- HoRhSi [I4<sub>1</sub>md, tetragonal]: r2SCAN energy of formation -1.0 eV/atom
- bismuth oxide (Bi<sub>2</sub>O<sub>3</sub>) [C2, monoclinic]: r2SCAN+D4 density 9.20 g/cm³; vs measured: Bi2O3 (monoclinic, P21/c): density = 9.04 g/cm³
- AgFeCl<sub>6</sub> [P-1, triclinic]: r2SCAN+rVV10 energy of formation -0.8 eV/atom
- YbPt [Pnma]: r2SCAN energy of formation -1.2 eV/atom
- PbGeTeS [P2<sub>1</sub>/m, monoclinic]: PBE volume 28 Å³/atom
- LaRhZn2 [Pnma]: r2SCAN bulk modulus 86 GPa
- TcAl2 [I4/mmm], compare: structure: LDA calculated band gap in LDA 0.00 eV
- Rb<sub>2</sub>CuCrCl<sub>6</sub> [P-3m1, trigonal]: r2SCAN with spin-orbit coupling in second variation orbital moment of the most magnetic atom in r2SCAN -0.025 μB